Simulation summary

clean α-Al2O3(0001) slab, surface Al atom (bonded to 3 O, and to N of the adsorbate; 0.4 Å above the adsorbate-free surface's top heavy atom; one of 3 alike) beside intact adsorbed Al(NMe2)3, adsorption density 0.73 nm⁻² by r²SCAN on r²SCAN+rVV10 geometries (remark: partly dissociated, with a bond stretched by over 18%) → ground-state Bader charge of Al 2.46 e, Bader charge on core-ionised Al, counting the hole's positive charge 2.89 e
polar orthorhombic HfO2 in Pca21, O_i-Ti_Hf complex, charge state -1, total spin 1/2, approximate point group C1 by hybrid DFT (HSE06) (remark: this charge is never the stable one; the electron may be partly the host's own) → total spin population on the Hf atoms -0.01 electrons, total spin population on the O atoms 1.03 electrons, total spin population on the Ti atoms -0.02 electrons